Computed values

a-Ga-Zn-O (cation ratio Ga:Zn = 2:1), O atom (bonded to 2 Ga and 2 Zn at 1.90 to 2.09 Å), pristine structure from quench run 8
functional: HSE06 on r²SCAN geometries
remark: such values missed their lab check; a learned potential made the glass
¹⁷O C_Q: -2.15 MHz

a-In–Ga–Zn–O with cation ratio In:Ga:Zn = 2:3:1, O atom (bonded to 3 Ga at 1.85 to 1.94 Å), pristine structure from quench run 8
functional: DFT-r2SCAN
remark: such values missed their lab check; a learned potential made the glass
¹⁷O C_Q: 4.07 MHz
EFG asymmetry parameter η: 0.72